Computed values

At the HISS level, tetragonal Cs2NaNbSe4 (space group I-42m) shows a calculated bandgap energy of 2.98 eV. At the PBE0+SOC level, tetragonal MgIn2SnAs4 (space group I-42m) (at 2 GPa) shows a calculated bandgap energy of 1.53 eV.